DFT results

Compound; Symmetry; Theory; Result
tetragonal CHN; I4mm, #107; SevenNet-0+D3(BJ) (machine-learned potential); lowest optical phonon at the zone centre (negative if imaginary) 275.1 cm⁻¹
CoPtPdNi5; P4/mmm; EAM (force field); "elastic constant C44 93.89 GPa; Poisson's ratio (Hill average) 0.351; longitudinal speed of sound in a polycrystal 4.739 km/s; transverse speed of sound in a polycrystal 2.269 km/s; elastic Debye temperature 333.4 K"